crystal, symmetry, system, functional, remark, calculated widest gap in the density of states around EF [eV]
AtCsMnO₆, #149, "neutral Csᵢ defect, supercell size: 27 atoms", hybrid DFT (HSE06), doubtful, 1.193